Computed values

RPBE gives an ordered alloy with beryllium at a site fraction x = 1/16 on the molybdenum sublattice of Mo (molybdenum) in Im$\bar{3}$m (Mo$_{15}$Be (Pm-3m), neutral cell) an average lattice parameter a referred to the host unit cell of 3.154 Å.